At the DFT-r2SCAN level, an In atom (neighbours O at 2.06, 2.07, 2.13, 2.16 and 2.24 Å; nearest metal Zn at 2.87 Å; 7.41 Å from the defect) at an O vacancy holding one H (charge 0; as H on metal; the missing O was bonded to 2 In and 2 Zn; nearest metals Zn at 1.7 Å, Zn at 1.7 Å, In at 2.7 Å, Ga at 3.0 Å and In at 3.2 Å) in amorphous InGaZnO4 generated with a cooling rate of 270 K/ps (remark: a learned potential made the glass; the structure isn't a minimum in HSE06; it may ionize in a larger cell; this form is never the stable one in HSE06) shows a net s spin on the atom (in its PAW sphere) of 0.004 electrons, a net p spin on the atom (in its PAW sphere) of 0.002 electrons and a net d spin on the atom (in its PAW sphere) of 0.001 electrons.
At the r²SCAN ΔSCF on r²SCAN+rVV10 geometries level, a surface Si atom (bonded to 4 O, and to Cl of the adsorbate; 1.5 Å below the adsorbate-free surface's top heavy atom) beside intact adsorbed MoOCl4 on dried amorphous SiO2, with strained, exposed Si and 1.4 free OH per nm² (coverage 0.69 per nm²) (remark: its lab check passed, but had no case like this; one small patch, and a learned potential made the glass; the surface is metastable, as it has a lower form; at best metastable, as a reacted form is lower) shows a core-level Si 2p3/2 binding energy (from the vacuum level of the adsorbate-free surface, calibrated to one measured line) of 109.71 eV, a core-level Si 2p3/2 binding-energy shift (relative to the substrate's own line) of 0.90 eV, an initial-state part of the Si 2p3/2 shift (relative to the substrate's own line) of 1.36 eV and a final-state (screening) part of the Si 2p3/2 shift (relative to the substrate's own line) of -0.46 eV.